Computed values

* CaCO3 [P21/c]: an optimally tuned hybrid (PBE-based) theoretical energy difference ΔEg between the smallest direct and fundamental band gaps using the optimally tuned (OT) hybrid 0.29 eV, tuned short-range Fock exchange fraction α 34.8 %, second central moment of the Wannier function used in the tuning procedure 0.90 Å²